Simulation summary

Formula & Symmetry & Case & Method & Remark & Result & experiment \\
\hline
Be2BiBr & P3m1 & on the lattice of Be2BiI & PBE+D3(BJ) & - & ⟨d$_{NN}$⟩ 2.446 angstrom; Br-site bond length averaged over the 4 nearest neighbours 2.722 angstrom & - \\
trigonal LiNbO$_{3}$ & - & -1.5% uniaxial strain along [11-20], other dimensions held & GGA-PBE & - & ⟨d$_{NN}$⟩ 1.914 angstrom; shortest bond length from Li to its first coordination sphere 2.042 angstrom; longest Li–neighbour distance in the first coordination sphere 2.274 angstrom & - \\
ReSeTe & - & 2D form & GGA-PBE & - & ⟨d$_{NN}$⟩ 2.591 angstrom; vertical distance between the top and bottom atoms 3.201 angstrom; lattice parameter a 3.581 angstrom; Re-site bond length averaged over the 6 nearest neighbours 2.616 angstrom & - \\
O$_{5}$SnW & Pm, No. 6 & +4.5% shear strain between [001] and [010] & GGA-PBEsol & doubtful: the cells may differ in a second way, such as a distortion that only some of them made, so their differences needn't come from the stated change & ⟨d$_{NN}$⟩ 1.886 angstrom & - \\
As$_{2}$Ga$_{4}$PSb & Pm, No. 6 & on the lattice of In4PAs2Sb & GGA-PBE & - & ⟨d$_{NN}$⟩ 2.646 angstrom; Ga-site bond length averaged over the 4 nearest neighbours 2.706 angstrom & - \\
zinc blende GaN & - & - & GGA-PBEsol & - & ⟨d$_{NN}$⟩ 1.947 angstrom; lattice parameter a 4.497 angstrom; Ga-site bond length averaged over the 4 nearest neighbours 1.947 angstrom & a = 4.52 Å (cubic, 300 K) \\
AlBiO$_{3}$ & R3m, No. 160 & on the lattice of BiFeO3 & GGA-PBE & - & ⟨d$_{NN}$⟩ 1.961 angstrom; Al-site bond length averaged over the 6 nearest neighbours 2.048 angstrom & - \\
Ag$_{2}$Li$_{2}$NbO$_{12}$Ta$_{3}$ & R3, No. 146 & +1.6% biaxial strain in the (0001) plane, other dimensions held & GGA-PBEsol & - & ⟨d$_{NN}$⟩ 1.998 angstrom; shortest bond length from Li to its first coordination sphere 2.202 angstrom; longest Li–neighbour distance in the first coordination sphere 2.310 angstrom & - \\
purple plague (Al$_{2}$Au) & Fm-3m, No. 225 & +1.5% uniaxial strain along [001], other dimensions held & GGA-PBEsol & - & ⟨d$_{NN}$⟩ 2.611 angstrom; shortest bond length from Au to its first coordination sphere 2.611 angstrom; longest Au–neighbour distance in the first coordination sphere 2.611 angstrom & - \\
In$_{4}$SSe$_{3}$ & P3m1, No. 156 & +2.25% shear strain between [11-20] and [0001] & r²SCAN+D3(BJ) & - & ⟨d$_{NN}$⟩ 2.613 angstrom; shortest bond length from S to its first coordination sphere 2.550 angstrom; longest S–neighbour distance in the first coordination sphere 2.551 angstrom & - \\
Ba2TiSi2O8 & P4bm & -2.25% biaxial strain in the (100) plane, other dimensions held & DFT-LDA & - & ⟨d$_{NN}$⟩ 1.767 angstrom; shortest bond length from Si to its first coordination sphere 1.581 angstrom; longest Si–neighbour distance in the first coordination sphere 1.643 angstrom & - \\
Ge$_{2}$SSe & P2$_{1}$/m, No. 11 & +3% shear strain between [100] and [010] & rev-vdW-DF2 & - & ⟨d$_{NN}$⟩ 2.490 angstrom; shortest bond length from Se to its first coordination sphere 2.569 angstrom; longest Se–neighbour distance in the first coordination sphere 2.597 angstrom & - \\